InP (F-43m, #216), ordered alloy with manganese at a site fraction x = 1/8 on the indium sublattice, cell formula In7MnP8, SG F-43m, charge 0, tensile axis [111], other σ_ij = 0 by DFT-PBEsol (remark: not checked against measurements; earlier instabilities weren't tested) => ideal strength in tension (first peak of the true stress vs. strain curve) 13.2 GPa, ε_eng at peak tensile stress 19.1 %, relative change in ideal tensile strength (ITS) compared with the undoped material 5.4 %
Ti2AlN (P63/mmc), MAX-phase structure, in tension along [2-1-10], other stresses relaxed by DFT-r2SCAN (remark: this method missed its lab check; in r2SCAN an instability sets in before the peak) => ideal strength in tension (first peak of the true stress vs. strain curve) 34.7 GPa, ideal strength normalized by Young's modulus 0.114
BaSnO3 (Pm-3m), cubic perovskite structure, in tension along [100], other stresses relaxed by DFT-r2SCAN (remark: this method missed its lab check; in r2SCAN an instability sets in before the peak) => ideal strength in tension (first peak of the true stress vs. strain curve) 20.3 GPa, ideal strength normalized by Young's modulus 0.081
SnS2 (P-3m1), 1T polytype, in tension along [0001], other stresses relaxed by r2SCAN+rVV10 (remark: this method missed its lab check) => ideal strength in tension (first peak of the true stress vs. strain curve) 1.27 GPa, ideal strength normalized by Young's modulus 0.049
Bi substituting for Al at the Σ9 (221)[1-10] symmetric tilt grain boundary in fcc Al, one Bi atom per 0.48 nm² of boundary, pulled along its normal at 0 K with the lateral lattice held, 80-site bicrystal 5.6 Å across at its narrowest with boundaries 14 Å apart by RPBE (remark: not checked against measurements; a rearranged structure's, as it gave way in part first, so it may depend much on the loading steps; usually a few % past an instability) => peak normal stress σ_max in an ab initio tensile test 7.3 GPa
W (Im-3m, #229), ordered alloy with tantalum at a site fraction x = 1/16 on the tungsten sublattice, W15Ta (Pm-3m), neutral cell, [100] uniaxial tension with lateral and shear stresses relaxed by DFT-r2SCAN (remark: not checked against measurements; earlier instabilities weren't tested) => ideal strength in tension (first peak of the true stress vs. strain curve) 32.7 GPa, ε_eng at peak tensile stress 17.5 %
TiN (Fm-3m), ordered alloy with S on 1 of 8 N sites, neutral Ti8N7S cell of symmetry Fm-3m, in tension along [100], other stresses relaxed by DFT-r2SCAN (remark: not checked against measurements; earlier instabilities weren't tested; the pure host has one before its peak) => ideal strength in tension (first peak of the true stress vs. strain curve) 29.4 GPa, ε_eng at peak tensile stress 15 %, relative change in ideal tensile strength (ITS) compared with the undoped material -7.8 %
PtAl2 (Fm-3m, #225), CaF2 prototype, tensile axis ∥ [221], all other σ_ij = 0 by RPBE (remark: the same calculation in r2SCAN missed its lab check; in r2SCAN an instability sets in before the peak) => ideal strength in tension (first peak of the true stress vs. strain curve) 16.6 GPa
Mo (Im-3m, #229), ordered alloy with sulfur at a site fraction x = 1/16 on the molybdenum sublattice, cell formula Mo15S, SG P4mm, charge 0, tensile axis [100], other σ_ij = 0 by DFT-PBEsol (remark: not checked against measurements; the cell distorts with no load, and only one orientation of that was followed; earlier instabilities weren't tested) => ideal strength in tension (first peak of the true stress vs. strain curve) 21.7 GPa, ε_eng at peak tensile stress 12.5 %, relative change in ideal tensile strength (ITS) compared with the undoped material -28.1 %
Cu (Fm-3m, #225), ordered alloy with lead at a site fraction x = 1/16 on the copper sublattice, charge-neutral Cu15Pb supercell (Im-3m) under uniaxial tensile stress along [110] by DFT-PBEsol (remark: not checked against measurements; earlier instabilities weren't tested) => ideal strength in tension (first peak of the true stress vs. strain curve) 3.84 GPa, ε_eng at peak tensile stress 6.8 %, relative change in ideal tensile strength (ITS) compared with the undoped material -32.3 %
NbAl3 (I4/mmm, #139), D022, uniaxial [100] tension under a fixed hydrostatic pressure of 8 GPa, all other stress components relaxed, stress and strain taken as increments from the hydrostatic state by DFT-PBEsol (remark: not checked against measurements; in r2SCAN an instability sets in before the peak) => ideal strength in tension (first peak of the true stress vs. strain curve) 25.2 GPa, ε_eng at peak tensile stress 14.4 %
AlAs (F-43m), in tension along [211], other stresses relaxed by DFT-r2SCAN (remark: this method missed its lab check) => ideal strength in tension (first peak of the true stress vs. strain curve) 15.7 GPa, ideal strength normalized by Young's modulus 0.133